CaPaSe4Tl2 in #10; r2SCAN+rVV10; cohesive energy: 4.45 eV atom⁻¹; crystallographic density D_x: 6.97 g/cm^3
L21 Fe2SiTi, p-type transport; HSE06+SOC; Seebeck coefficient at 900 K and a carrier concentration of 1e+18 cm⁻³: 674 μV/K; Seebeck coefficient at 900 K and a carrier concentration of 1e+19 cm⁻³: 476 μV/K; Seebeck coefficient at 900 K and a carrier concentration of 1e+20 cm⁻³: 282 μV/K; Seebeck coefficient at 900 K and a carrier concentration of 1e+21 cm⁻³: 116 μV/K
Ba3C5F2La2O15 in #12, at 300 K; r²SCAN; C_v-weighted anharmonic phonon linewidth as % of frequency: 4.4
BaGaSr3 in #12; r²SCAN; electric field gradient (EFG) V_zz at barium nuclei: 6.49 ×10²¹ V/m²; barium electric field gradient (EFG) asymmetry parameter: 0.80; magnitude of the Ba quadrupole coupling constant: 37.0 MHz; highest-frequency Ba NQR line: 20.4 MHz; electric field gradient (EFG) V_zz at gallium nuclei: -6.47 ×10²¹ V/m²; gallium electric field gradient (EFG) asymmetry parameter: 0.35
AlLa2Te in #63; r2SCAN+rVV10; electric field gradient (EFG) V_zz at aluminum nuclei: -1.19 ×10²¹ V/m²; aluminum electric field gradient (EFG) asymmetry parameter: 0.75; magnitude of the Al quadrupole coupling constant: 4.20 MHz; highest-frequency Al NQR line: 1.16 MHz; electric field gradient (EFG) V_zz at tellurium nuclei: -2.44 ×10²¹ V/m²; tellurium electric field gradient (EFG) asymmetry parameter: 0.72
Zn3P2(001) (P42/nmc)/InP(100) (F-43m); r2SCAN+rVV10; potential step due to the interface dipole: -0.52 eV
Fe2IrGa in P4/mmm; r2SCAN+SOC; MAE/V: -1.39 MJ/m³; magnetocrystalline anisotropy (MCA): -0.23 meV per magnetic atom
Hf2ON2 in P1, Fe on Hf's site, site 1a at 0.04 0.25 0.78, in the growth that favours it most; r2SCAN with HSE06 band edges (remark: further charges may be stable); ΔH_f (E_F = E_VBM + E_g/2): 2.78 eV